Computed values

Crystal, Symmetry, System, Functional, Result
Sr₂Ca₃Ge₃, I4cm, -, r2SCAN, net moment 0.00 μB/atom
SrBePF, P4/nmm, temperature: 300, "PET-OMat, anharmonic (SCPH), on a structure that the potential relaxed and DFT didn't", lowest static frequency in the superlattice at 300 K by SCPH in a learned potential 51 cm⁻¹; static frequency of the softest mode that doubles the cell at 300 K by SCPH in a learned potential 51 cm⁻¹; anharmonicity σ at 300 K by SCPH in a learned potential 0.27; vibrational free energy at 300 K by SCPH in a learned potential 12.7 meV per atom; temperature from which it is stable by SCPH in a learned potential 0.0 K
CsPbF₃, Pnma, -, r2SCAN, calculated band gap 3.35 eV
Li₃NiSi, R3m, -, r2SCAN, net moment 0.00 μB/atom
CuPaCl₆, R3̄, -, PBEsol, density 4.15 g/cm³
CsI₂, P4/mmm, spin polarization neglected, r2SCAN+rVV10, energy of formation -1.15 eV/atom
alpha-NaBH4, F-43m, -, r2SCAN, net moment 0.00 μB/atom
L12 YPd₃, -, -, r2SCAN, phonon-limited resistivity at 300 K 6.8 μΩ cm